Calculated properties

| Compound | Symmetry | System | Functional | Result |
|---|---|---|---|---|
| NaCoCl4 | P-1, #2 | - | r2SCAN+U | net magnetization 0.00 μB per atom |
| Rb6Au2ICl3 | C2/m | - | r2SCAN+rVV10 | gold electric field gradient (V_zz) 2.83 ×10²¹ V/m²; η of the EFG at Au 0.25; absolute value of eQV_zz/h at the gold nucleus 37.4 MHz; highest ν_NQR(Au) 18.9 MHz |
| Co2In9 | P2_1/c, #14 | - | DFT (r2SCAN) | energy above the convex hull 48 meV atom⁻¹ |
| BaOs2F12 | P-1, #2 | 189Os Mössbauer spectroscopy | r2SCAN+rVV10 | eQV_zz(Os) -1.88 mm/s; osmium electric field gradient (V_zz) -2.64 ×10²¹ V/m²; η of the EFG at Os 0.66 |
| spinel NiCo2S4 | - | - | DFT (r2SCAN) | lowest bulk plasmon energy 22.47 eV |
| Zn2TeS | Cm, #8 | - | DFT (r2SCAN) | Zn RMS displacement per axis at 0 K 0.049 Å; Te RMS displacement per axis at 0 K 0.038 Å; S RMS displacement per axis at 0 K 0.051 Å |
| P3_221 SiO2(01-11)/Fm-3m SrTe(100) stack | - | - | r2SCAN+rVV10 | W_sep 0.52 J/m2; interface dipole potential 0.62 eV |
| ScMg3Co8 | P3m1 | - | r2SCAN + spin-orbit coupling | magnetocrystalline anisotropy K 0.77 MJ/m³; magnetocrystalline anisotropy energy 0.096 meV per magnetic atom; μ₀H_K 2.2 T; κ (magnetic hardness) 1.10; theoretical (BH)_max 158 kJ/m³ |